DFT results

| Formula | Case | Functional | Remark | Ge Bader charge (core-hole state, incl. hole charge) [e] |
|---|---|---|---|---|
| bare Ge(100), with buckled dimers (p(2×2)) | surface Ge atom (bonded to 3 Ge, and to F of the adsorbate; 0.5 Å below the adsorbate-free surface's top heavy atom; one of 2 alike) beside the adsorbed product of the step WF5* → WF4* + F* (earlier: WF6 dissociates at its bond to F), coverage 0.78 per nm² | r2SCAN on r2SCAN+rVV10 geometries | the product may have lower forms; less sure, as electrons probably drifted into a level that the hole pulls down | 0.43 |